Formula & System & Functional & Remark & Result \\
\hline
pristine (0001) facet of α-phase Al$_{2}$O$_{3}$ & surface Al atom (bonded to 3 O, and to N of the adsorbate; 0.5 Å above the adsorbate-free surface's top heavy atom) beside reacted Ta(NMe2)5 (split into C8H24N4Ta (on Al and O) and C2H6N (on Al)), θ = 0.73 nm⁻² & HSE06 ΔSCF on r2SCAN+rVV10 geometries & its lab check passed, but had no case like this; other products may be lower & Al 2p3/2 CLS relative to the substrate component -1.34 eV \\
clean Cu(111) & Al atom (bonded to 3 C, and to 3 Cu of the surface) of intact adsorbed AlMe3, θ = 1.14 nm⁻² & RPBE ΔSCF on r2SCAN+rVV10 geometries & not checked against measurements & core-level Al 2p3/2 binding-energy shift (relative to Al bonded to 3 C in gaseous AlMe3, after adding the adsorbate-free surface's work function) -2.33 eV \\
AlN(0001) with a 3:4 ratio of adsorbed F to top-layer Al & surface Al atom (bonded to 3 N and F; 1.8 Å below the adsorbate-free surface's top heavy atom; Al-N 1.86 to 1.92 Å, Al-F 1.92 Å; one of 2 alike) beside reacted HCl (split into Cl (on Al) and H (on F)), θ = 1.00 nm⁻² & r2SCAN ΔSCF on r2SCAN+rVV10 geometries & its lab check passed, but had no case like this; the slab has an unscreened polarization field; the slab's own field lowers the top's lines by roughly 0.55 eV against the substrate's; other products may be lower & Al 2p3/2 CLS relative to the substrate component 0.91 eV; initial-state contribution to the substrate-referenced aluminum 2p3/2 binding-energy shift 0.62 eV \\
clean NiAl(110) & surface Al atom (bonded to 6 Ni and 4 Al, and to Se of the adsorbate; level with the adsorbate-free surface's top heavy atom; one of 2 alike) beside reacted H2Se (split into Se (on Al and Ni) and 2 × H (on Ni)), θ = 1.08 nm⁻² & RPBE ΔSCF on r2SCAN+rVV10 geometries & its lab check passed, but had no case like this; other products may be lower & Al 2p3/2 CLS relative to the substrate component 0.33 eV \\
amorphous SiO2 with 4.1 Si-CH3 per nm² & Al atom (bonded to 3 C, and to O of the surface) of intact adsorbed AlMe3, coverage 0.69 per nm² & HSE06 ΔSCF on r2SCAN+rVV10 geometries & not checked against measurements; one small patch, and a learned potential made the glass; at best metastable, as a reacted form is lower & Al 2p3/2 binding energy shift relative to Al bonded to 3 C in gas-phase trimethylaluminum -2.07 eV \\
clean RuAl(110) & surface Al atom (bonded to 6 Ru and 4 Al, and to C of the adsorbate; level with the adsorbate-free surface's top heavy atom) beside intact adsorbed CH2, θ = 1.00 nm⁻² & PBEsol ΔSCF on r2SCAN+rVV10 geometries & its lab check passed, but had no case like this & Al 2p3/2 CLS relative to the substrate component 0.58 eV \\
a-HfO$_{2}$ (6.7 OH/nm²) & Al atom (bonded to O and 2 C, and to O of the surface) of intact adsorbed AlMe2(OiPr), θ = 0.84 nm⁻² & PBEsol ΔSCF on r2SCAN+rVV10 geometries & not checked against measurements; one small patch, and a learned potential made the glass & Al 2p3/2 CLS (ref. Al bonded to O and 2 C in gas-phase DMAI) -2.07 eV \\
clean Co(0001) & Al atom (in CH3Al; bonded to C, and to 3 Co of the surface) of reacted AlMe2Cl (split into CH3Al (on Co), CH3 (on Co) and Cl (on Co)), θ = 1.19 nm⁻² & RPBE ΔSCF on r2SCAN+rVV10 geometries & not checked against measurements; other products may be lower & ΔBE(Al 2p3/2) vs. Al bonded to 2 C and Cl in AlMe2Cl(g) (adsorbate-free surface work function added) -3.05 eV \\
clean Mo(110) & Al atom (in AlCl; bonded to Cl, and to 4 Mo of the surface) of reacted AlCl3 (split into AlCl (on Mo) and 2 × Cl (on Mo)), θ = 0.89 nm⁻² & PBEsol ΔSCF on r2SCAN+rVV10 geometries & not checked against measurements; other products may be lower & ΔE$_{B}$(Al 2p3/2) relative to Al bound to 3 Cl in AlCl$_{3}$(g), with the adsorbate-free work function φ added to the Fermi-referenced E$_{B}$ -5.08 eV \\
(111)-oriented TiN with O on every N site of the next growth layer and H attached to one of every three such O atoms & Al atom (bonded to 3 C, and to O of the surface) of intact adsorbed AlEt3, θ = 1.08 nm⁻² & r2SCAN ΔSCF on r2SCAN+rVV10 geometries & not checked against measurements; an idealized termination & core-level Al 2p3/2 binding-energy shift (relative to Al bonded to 3 C in gaseous AlEt3, after adding the adsorbate-free surface's work function) -2.81 eV; initial-state part of the Al 2p3/2 shift (relative to Al bonded to 3 C in gaseous AlEt3, after adding the adsorbate-free surface's work function) -1.14 eV; final-state (screening) part of the Al 2p3/2 shift (relative to Al bonded to 3 C in gaseous AlEt3, after adding the adsorbate-free surface's work function) -1.67 eV \\
4H-SiC(0001):OH (all top Si atoms singly terminated) & Al atom (bonded to 3 C, and to O of the surface) of intact adsorbed AlEt3, θ = 1.02 nm⁻² & r2SCAN ΔSCF on r2SCAN+rVV10 geometries & not checked against measurements; an idealized termination & Al 2p3/2 binding energy shift with respect to Al bound to 3 C in gas-phase triethylaluminum -1.94 eV; initial-state part of the Al 2p3/2 shift (relative to Al bonded to 3 C in gaseous AlEt3) -0.73 eV; final-state (screening) part of the Al 2p3/2 shift (relative to Al bonded to 3 C in gaseous AlEt3) -1.21 eV \\